First-principles data

[PBEsol on HSE06 geometries] monoclinic HfO2 (P21/c), La on Hf's site next to Si on Hf's site, charge 0, spin 1/2, about C1 symmetry, nucleus: Hf with 7 O at 2.04 to 2.23 Å, 2.17 Å from the atom with the most spin (remark: a lower, rearranged state exists; the isotropic part lacks core polarization): isotropic hyperfine coupling constant of ¹⁷⁷Hf = -8.58 MHz, ¹⁷⁷Hf anisotropic hyperfine parameter b (A∥ = a + 2b) = -0.40 MHz